Calculated properties

Crystal, Space group, Case, Functional, Remark, Result, experiment
SrWO4, I4_1/amd, "vanadium-for-tungsten substitution, 25% V", PBE, -, lattice parameter along the a axis 7.758 angstrom; lattice parameter c 6.872 angstrom; average of the 4 shortest interatomic distances from the doping site 1.722 angstrom; ΔV_atom/V_atom -1.109 %, -
Zr3CN, R3c, "neutral Zr vacancy, 30-atom cell, from the pure elements", PBE, -, defect formation enthalpy ΔH_f 4.23 eV, -
Ga2GeSiO7, Cm, "(010) face, 12.2 Å film", PBE, -, VBM depth below vacuum 7.21 eV, -
In2H2ClF3, Fmmm, -, PET-MAD-S 1.6 (machine-learned potential), -, bulk modulus K 66 GPa, -
Ca3Ag3P2As, P3, "neutral silver interstitial, 27-atom cell", rSCAN, -, calculated E_gap (HOMO-LUMO) 0.000 eV, -
B2 PtAl, -, "(110) face, 19.7 Å film", WC, doubtful: it includes the strain energy of another functional's geometry, surface energy γ 1.22 J m⁻², -
ε-Au3In, -, -, PBEsol, -, density of states within about 0.4 eV of the Fermi energy 0.290 states/eV per atom, -
Au2O3, Fdd2, "(010) surface, 6.4 Å film", SevenNet-l3i5 (machine-learned potential), -, surface energy γ 0.86 J m⁻², -
pyrite-type IrO2, -, "(110) face, 6.9 Å film", PBEsol, -, surface energy γ 2.20 J m⁻², -
NbC, F-43m, "(110) face, 5.1 Å film", PBE, -, density of states within about 0.2 eV of the Fermi energy 0.549 states/eV per atom, -
beta-tin Si, I41/amd, "(110) surface, 16.9 Å film", WC, doubtful: it includes the strain energy of another functional's geometry, surface energy γ 1.31 J m⁻², "Si (Fd-3m): surface energy 1.81 J/m² (single crystal, (110) face, double cantilever beam)"
TiCoNiSi6, P3m1, "neutral silicon vacancy (next to 3 Co, 1 Ni and 6 Si), 36-atom cell, from the pure elements", PBE, -, defect formation enthalpy ΔH_f 1.90 eV, -
SiC, P63/mmc, "(10-10) surface, 4.9 Å film", PBEsol, -, mean nearest-neighbour distance 1.972 angstrom; slab thickness between the outermost nuclei 3.876 angstrom; min. internuclear distance 1.959 angstrom, -
Ga2AlSb3, Imm2, "(100) face, 6.5 Å film", r2SCAN, -, VBM depth below vacuum 4.92 eV, -
AlCdZr2Ni4In2, Amm2, -, PBEsol, "doubtful: the average over energy may be far from the value at the Fermi level itself, and can even change the other way", density of states within about 0.4 eV of the Fermi energy 0.600 states/eV per atom, -
MgZnO2, Cmmm, -, LDA, -, heat of formation -2.33 eV/atom, -